First-principles data

HSE06 gives tetragonal yttrium orthoniobate a calculated band gap of 5.46 eV. Measurements on YNbO4 (C2/c) find a band gap of 4.1 eV.
Boltzmann transport in two models of scattering (r²SCAN's bands fitted to HSE06's, with spin-orbit coupling) predicts that monoclinic ordered BiI0.5Cl0.5 [#12] (temperature: 600, bands: hse06, doping: 20) has a two-signed thermoelectric power at T = 600 K of 0 uV/K.